crystal & symmetry & case & functional & remark & result & expt. \\
\hline
MgPb4S3Se2 & Cm & shear strain of +1.5% between the [001] and [010] directions & PBE & - & hole effective mass m_h* harmonically averaged over directions 0.225 mₑ; strain energy per atom 0.647 meV per atom; τ 0.518 GPa & - \\
LiSe2O2Cl & Imm2 & - & PBEsol+D3 & - & hole effective mass m_h* harmonically averaged over directions 0.984 mₑ & - \\
demicheleite-(Cl) (BiSCl) & Pnma & -1% biaxial strain in the (001) plane & LDA & - & hole effective mass m_h* harmonically averaged over directions 0.624 mₑ & - \\
PPbSbSn & R3m & - & RPBE & - & hole effective mass m_h* harmonically averaged over directions 0.275 mₑ & - \\
GaInO3 & R3m & - & r2SCAN & - & hole effective mass m_h* harmonically averaged over directions 2.285 mₑ & - \\
33R-CSi & R3m & -1% strain applied along the [1-100] axis & GFN1-xTB (tight binding) & - & hole effective mass m_h* harmonically averaged over directions 1.057 mₑ & unstrained CSi (alpha, wurtzite, P63mc): hole mass = 1 m_e (300 K) \\
LiCuS & P63/mmc & +1% biaxial strain in the (0001) plane & LDA (VWN) & - & hole effective mass m_h* harmonically averaged over directions 0.257 mₑ & - \\
Bi4GeSnTe8 & - & sheet & GLLB-SC & - & hole effective mass m_h* harmonically averaged over directions 0.575 mₑ & - \\
Pb5SSe2Te2 & R3m & +2.4% biaxial strain parallel to (0001) & optB88-vdW & - & hole effective mass m_h* harmonically averaged over directions 0.149 mₑ; strain energy per atom 7.396 meV per atom; mean in-plane stress (negative in compression) 1.524 GPa & - \\
Sb2WO6 & Aea2 & +2% biaxial strain in the (010) plane & r2SCAN & - & hole effective mass m_h* harmonically averaged over directions 2.045 mₑ & - \\
LiBiO3 & R-3c & on the lattice of LiNbO3 & PBEsol & doubtful: two programs disagree under PBEsol & hole effective mass m_h* harmonically averaged over directions 2.189 mₑ & - \\
HfS4Sn & P3m1 & shear strain of +0.75% between the [1-100] and [11-20] directions & r2SCAN+D3(BJ) & doubtful & hole effective mass m_h* harmonically averaged over directions 0.933 mₑ & - \\